Calculated properties

1. Nd5AgTe4 in Immm: r2SCAN+rVV10 (remark: 4f moments left out) net moment 0.0 μB/atom
2. Sr2PtZn in R3m: rev-vdW-DF2 net moment 0.0 μB/atom
3. scheelite-type PbWO₄ in I4₁/a, #88: hybrid DFT (HSE06) net moment 0.0 μB/atom
4. PrIr₂Zn₄ in I4/mmm, #139: DFT (r2SCAN) (remark: 4f moments left out) net moment 0.0 μB/atom
5. Ba2CoMoO6 in Fm-3m: r2SCAN+U net moment 0.0 μB/atom
6. pyrite-type SiN₂: DFT (r2SCAN) net moment 0.0 μB/atom
7. Mn₄RuSi₃ in P-31m, #162: DFT (r2SCAN) net moment 1.7 μB/atom
8. C₁₂TeF₁₀ in P2₁, #4: DFT (r2SCAN) net moment 0.0 μB/atom
9. Ca₂₄Hf₃RuO₃₂ in Pm-3m, #221: DFT (r2SCAN) (remark: the magnetic order is undecided) net moment 0.0 μB/atom
10. BaRhBi in C2/m, #12: DFT (r2SCAN) net moment 0.0 μB/atom
11. ordered Sn₀.₂₅Ge₀.₇₅ in P-4m2, #115: DFT-PBEsol net moment 0.0 μB/atom
12. Ti₄BeN₂ in Cmcm, #63: DFT (r2SCAN) net moment 0.0 μB/atom
13. MgZrN₂ in I4₁/amd, #141: r2SCANh net moment 0.0 μB/atom
14. Ac₂Sn₃ in P-1, #2: DFT (r2SCAN) net moment 0.0 μB/atom
15. CaZrTi₂O₇ in P-1, #2: hybrid DFT (HSE06) net moment 0.0 μB/atom
16. LaNi₂SbAs in P4/nmm, #129: DFT (r2SCAN) net moment 0.0 μB/atom